First-principles data

Calculations on TaNb7 in P4/mmm with r²SCAN (remark: without LO-TO splitting) yield a highest-frequency Γ mode without LO–TO splitting of 214 1/cm.
With GGA-PBEsol, we obtain for monoclinic Al$_2$Ga$_2$InSb$_5$ in No. 8 (remark: without LO-TO splitting) a highest-frequency Γ mode without LO–TO splitting of 312 1/cm.
With GGA-PBEsol, we obtain for trigonal CdO$_2$Sr in No. 152 (remark: without LO-TO splitting) a highest-frequency Γ mode without LO–TO splitting of 525 1/cm.
Calculations on Ge5SiC2 in R3m with GGA-PBEsol (remark: without LO-TO splitting) yield a highest-frequency Γ mode without LO–TO splitting of 659 1/cm.